crystal  space group  functional  remark  formation energy [eV per atom]
KNa$_3$Nb$_4$O$_{12}$  Im$\bar{3}$m, cubic  AM05  doubtful: it includes the strain energy of another functional's geometry  -2.6
InGa$_4$P$_3$NSb  Cm, monoclinic  WC  doubtful: it includes the strain energy of another functional's geometry  -0.2